First-principles data

* rutile titania, Fe_Ti, charge 0, spin 2, about D2h symmetry, nucleus: Ti with 6 O at 1.93 to 1.99 Å, 2.9 Å from the atom with the most spin, mean of 2 alike: DD-PBE0 on HSE06 geometries (remark: not checked against measurements) ⁴⁷Ti QCC -21.9 MHz
* β-silicon nitride, Ti_i, charge 0, spin 1, about Ci symmetry, nucleus: Ti with 6 N at 2.44 to 2.46 Å and 6 Si at 2.71 to 2.81 Å, part of the defect and with the most spin: PBEsol on HSE06 geometries (remark: not checked against measurements; this charge is never the stable one) ⁴⁷Ti QCC 21.6 MHz
* tetragonal SrTiO3 (I4/mcm), Al on Ti's site, charge 0, spin 1/2, about C1 symmetry, nucleus: Ti with 6 O at 1.82 to 2.16 Å, 2.16 Å from the atom with the most spin: r2SCAN on HSE06 geometries (remark: this charge is never the stable one; some of the distortion may be the host's own; the sign means little, as η is near 1) ⁴⁷Ti QCC 12.0 MHz
* 4H-SiC (P63mc), interstitial Ti, 4H polytype, charge 0, spin 1, about Cs symmetry, nucleus: Ti with 6 C at 2.13 to 2.36 Å and 6 Si at 2.20 to 2.46 Å, part of the defect and with the most spin: DD-PBE0 on HSE06 geometries (remark: not checked against measurements; the ground state is unsure) ⁴⁷Ti QCC 17.1 MHz
* ordered Hf0.5Zr0.5O2 (Pc, No. 7), Ti_Hf, polar orthorhombic phase, Hf and Zr in alternate (001) planes, charge -2, spin 1, about C1 symmetry, nucleus: Ti with 7 O at 2.15 to 2.41 Å, part of the defect and with the most spin: r2SCAN on HSE06 geometries (remark: not checked against measurements) ⁴⁷Ti QCC -23.2 MHz
* bixbyite indium(III) oxide (Ia-3, No. 206), Ti_In–O_i, charge 0, spin 1/2, on the In site with 6 O at a mean 2.19 Å, about C1 symmetry, nucleus: Ti with 7 O at 1.85 to 2.23 Å, part of the defect, 1.85 Å from the atom with the most spin: HSE06 (remark: not checked against measurements; this charge is never the stable one) ⁴⁷Ti QCC -38.5 MHz, asymmetry parameter η 0.23
* sinoite (disilicon dinitride oxide), Ti_Si, charge -1, spin 1/2, about C1 symmetry, nucleus: Ti with 1 O at 1.84 Å and 3 N at 1.95 to 1.97 Å, part of the defect and with the most spin: PBEsol on HSE06 geometries (remark: not checked against measurements) ⁴⁷Ti QCC 31.7 MHz
* monoclinic HfO2 (P21/c), Ti on Hf's site, charge -1, spin 1/2, about C1 symmetry, nucleus: Ti with 7 O at 2.03 to 2.32 Å, part of the defect and with the most spin: HSE06 (remark: not checked against measurements) ⁴⁷Ti QCC 63.7 MHz, asymmetry parameter η 0.71
* beta-gallium(III) oxide (C2/m, No. 12), Ti_Ga–V_Ga, charge 0, spin 1, on the Ga site with 4 O at a mean 1.84 Å and the Ga site with 4 O at a mean 1.84 Å, about C2h symmetry, nucleus: Ti with 6 O at 1.96 to 1.97 Å, part of the defect, 3.71 Å from the atom with the most spin: HSE06 (remark: not checked against measurements; the sign means little, as η is near 1) ⁴⁷Ti QCC -19.8 MHz, asymmetry parameter η 0.97
* cubic diamond (carbon), Ti_C, charge -1, spin 1/2, about D2d symmetry, nucleus: Ti with 12 C at 1.85 to 2.58 Å, part of the defect and with the most spin: DD-PBE0 on HSE06 geometries (remark: not checked against measurements) ⁴⁷Ti QCC 25.3 MHz